Q: What does r²SCAN give for La$_3$SiN$_4$F (space group Pnma) (at 300 kelvin)?
A: The frequency at 50% cumulative lattice thermal conductivity for 100 nm grains is 63 1/cm and the frequency at 90% cumulative lattice thermal conductivity for 100 nm grains is 324 1/cm.

Task: estimate the r²SCAN result for BaTiTeO6 (space group P312) (at 600 K).
Answer: frequency at 50% cumulative lattice thermal conductivity for 100 nm grains 65 1/cm and frequency at 90% cumulative lattice thermal conductivity for 100 nm grains 247 1/cm

Task: estimate the r²SCAN result for KBiO2 (space group C2/c) (at 300 K).
Answer: frequency at 50% cumulative lattice thermal conductivity for 100 nm grains 41 1/cm and frequency at 90% cumulative lattice thermal conductivity for 100 nm grains 349 1/cm

Q: What does r²SCAN give for Mg$_4$GeSi (space group R$\bar{3}$m) (at 600 kelvin)?
A: The frequency at 50% cumulative lattice thermal conductivity for 100 nm grains is 104 1/cm and the frequency at 90% cumulative lattice thermal conductivity for 100 nm grains is 230 1/cm.

Task: estimate the r2SCAN+rVV10 result for Li$_2$B$_2$O$_4$(OH)$_4$ (space group P2$_1$/c) (at 300 kelvin).
Answer: frequency at 50% cumulative lattice thermal conductivity for 100 nm grains 77 1/cm and frequency at 90% cumulative lattice thermal conductivity for 100 nm grains 153 1/cm

Task: estimate the r²SCAN result for Zn2OSe (space group I-42d) (at 300 K).
Answer: frequency at 50% cumulative lattice thermal conductivity for 100 nm grains 61 1/cm and frequency at 90% cumulative lattice thermal conductivity for 100 nm grains 154 1/cm

Task: estimate the r2SCAN+U result for AgFe(SeO$_4$)$_2$ (space group C2/m) (at 300 kelvin).
Answer: frequency at 50% cumulative lattice thermal conductivity for 100 nm grains 82 1/cm and frequency at 90% cumulative lattice thermal conductivity for 100 nm grains 331 1/cm

Q: What does r²SCAN give for EuBi$_2$O$_4$Br (space group P4/mmm) (at 300 kelvin)?
A: The frequency at 50% cumulative lattice thermal conductivity for 100 nm grains is 71 1/cm and the frequency at 90% cumulative lattice thermal conductivity for 100 nm grains is 317 1/cm.

Q: What does r²SCAN give for Zn$_2$InPN$_4$ (space group Pmn2$_1$) (at 300 kelvin)?
A: The frequency at 50% cumulative lattice thermal conductivity for 100 nm grains is 85 1/cm and the frequency at 90% cumulative lattice thermal conductivity for 100 nm grains is 159 1/cm.

Task: estimate the r²SCAN result for CaGaB3O7 (space group Cmme) (at 600 K).
Answer: frequency at 50% cumulative lattice thermal conductivity for 100 nm grains 178 1/cm and frequency at 90% cumulative lattice thermal conductivity for 100 nm grains 693 1/cm

Q: What does r²SCAN give for La$_2$MnZrS$_6$ (space group P2$_1$/c) (at 300 kelvin)?
A: The frequency at 50% cumulative lattice thermal conductivity for 100 nm grains is 49 1/cm and the frequency at 90% cumulative lattice thermal conductivity for 100 nm grains is 150 1/cm.

Task: estimate the r²SCAN result for KSrBe2(BO3)2F (space group P63/m) (at 300 K).
Answer: frequency at 50% cumulative lattice thermal conductivity for 100 nm grains 130 1/cm and frequency at 90% cumulative lattice thermal conductivity for 100 nm grains 594 1/cm

Task: estimate the r2SCAN+rVV10 result for K4HgP2 (space group R-3m) (at 300 K).
Answer: frequency at 50% cumulative lattice thermal conductivity for 100 nm grains 34 1/cm and frequency at 90% cumulative lattice thermal conductivity for 100 nm grains 114 1/cm

Q: What does r²SCAN give for BaSrMg$_2$Si$_2$ (space group P4mm) (at 300 kelvin)?
A: The frequency at 50% cumulative lattice thermal conductivity for 100 nm grains is 57 1/cm and the frequency at 90% cumulative lattice thermal conductivity for 100 nm grains is 186 1/cm.

Q: What does r²SCAN give for Na$_5$Y$_4$Si$_4$O$_{16}$F (space group I$\bar{4}$) (at 300 kelvin)?
A: The frequency at 50% cumulative lattice thermal conductivity for 100 nm grains is 65 1/cm and the frequency at 90% cumulative lattice thermal conductivity for 100 nm grains is 279 1/cm.

Q: What does r²SCAN give for Rb2UO4 (space group I4/mmm) (at 600 K)?
A: The frequency at 50% cumulative lattice thermal conductivity for 100 nm grains is 75 1/cm and the frequency at 90% cumulative lattice thermal conductivity for 100 nm grains is 527 1/cm.

Task: estimate the r2SCAN+U result for LaCo$_3$Cr$_4$O$_{12}$ (space group Im$\bar{3}$) (at 300 kelvin).
Answer: frequency at 50% cumulative lattice thermal conductivity for 100 nm grains 106 1/cm and frequency at 90% cumulative lattice thermal conductivity for 100 nm grains 293 1/cm

Q: What does r²SCAN give for Be$_2$SeS (space group I$\bar{4}$2d) (at 300 kelvin)?
A: The frequency at 50% cumulative lattice thermal conductivity for 100 nm grains is 115 1/cm and the frequency at 90% cumulative lattice thermal conductivity for 100 nm grains is 239 1/cm.

Task: estimate the r2SCAN+U result for NiPtO$_4$ (space group Cmmm) (at 300 kelvin).
Answer: frequency at 50% cumulative lattice thermal conductivity for 100 nm grains 128 1/cm and frequency at 90% cumulative lattice thermal conductivity for 100 nm grains 252 1/cm

Task: estimate the r²SCAN result for Ho3ScO6 (space group R-3) (at 300 K).
Answer: frequency at 50% cumulative lattice thermal conductivity for 100 nm grains 73 1/cm and frequency at 90% cumulative lattice thermal conductivity for 100 nm grains 147 1/cm

Task: estimate the r2SCAN+rVV10 result for BaAl$_2$Se$_2$S$_2$ (space group Cccm) (at 300 kelvin).
Answer: frequency at 50% cumulative lattice thermal conductivity for 100 nm grains 54 1/cm and frequency at 90% cumulative lattice thermal conductivity for 100 nm grains 170 1/cm

Task: estimate the r2SCAN+rVV10 result for MgAl$_2$Te$_3$Se (space group P1) (at 600 kelvin).
Answer: frequency at 50% cumulative lattice thermal conductivity for 100 nm grains 41 1/cm and frequency at 90% cumulative lattice thermal conductivity for 100 nm grains 89 1/cm

Q: What does r2SCAN+rVV10 give for BaCa2Se3 (space group P-3m1) (at 300 K)?
A: The frequency at 50% cumulative lattice thermal conductivity for 100 nm grains is 76 1/cm and the frequency at 90% cumulative lattice thermal conductivity for 100 nm grains is 128 1/cm.

Q: What does r²SCAN give for CaPdTe (space group P63/mmc) (at 300 K)?
A: The frequency at 50% cumulative lattice thermal conductivity for 100 nm grains is 43 1/cm and the frequency at 90% cumulative lattice thermal conductivity for 100 nm grains is 132 1/cm.

Q: What does r²SCAN give for MgPtSc$_2$O$_6$ (space group R$\bar{3}$) (at 300 kelvin)?
A: The frequency at 50% cumulative lattice thermal conductivity for 100 nm grains is 103 1/cm and the frequency at 90% cumulative lattice thermal conductivity for 100 nm grains is 277 1/cm.

Task: estimate the r2SCAN+rVV10 result for Tl$_2$HfSe$_3$ (space group P2$_1$/m) (at 300 kelvin).
Answer: frequency at 50% cumulative lattice thermal conductivity for 100 nm grains 27 1/cm and frequency at 90% cumulative lattice thermal conductivity for 100 nm grains 135 1/cm

Task: estimate the r²SCAN result for InAl$_2$CrS$_6$ (space group C2/c) (at 300 kelvin).
Answer: frequency at 50% cumulative lattice thermal conductivity for 100 nm grains 57 1/cm and frequency at 90% cumulative lattice thermal conductivity for 100 nm grains 220 1/cm

Q: What does r²SCAN give for Y$_3$ONS$_2$ (space group C2/m) (at 600 kelvin)?
A: The frequency at 50% cumulative lattice thermal conductivity for 100 nm grains is 79 1/cm and the frequency at 90% cumulative lattice thermal conductivity for 100 nm grains is 189 1/cm.

Task: estimate the r2SCAN+rVV10 result for InSiS$_3$ (space group C2/m) (at 300 kelvin).
Answer: frequency at 50% cumulative lattice thermal conductivity for 100 nm grains 94 1/cm and frequency at 90% cumulative lattice thermal conductivity for 100 nm grains 368 1/cm

Task: estimate the r2SCAN+U result for Zn$_2$FeSbO$_6$ (space group R3) (at 300 kelvin).
Answer: frequency at 50% cumulative lattice thermal conductivity for 100 nm grains 83 1/cm and frequency at 90% cumulative lattice thermal conductivity for 100 nm grains 235 1/cm

Task: estimate the r2SCAN+rVV10 result for YCl$_3$ (yttrium trichloride) (space group C2/m) (at 300 kelvin).
Answer: frequency at 50% cumulative lattice thermal conductivity for 100 nm grains 37 1/cm and frequency at 90% cumulative lattice thermal conductivity for 100 nm grains 111 1/cm

Task: estimate the r2SCAN+U+rVV10 result for O1-NiO2 (space group P-3m1) (at 600 K).
Answer: frequency at 50% cumulative lattice thermal conductivity for 100 nm grains 203 1/cm and frequency at 90% cumulative lattice thermal conductivity for 100 nm grains 383 1/cm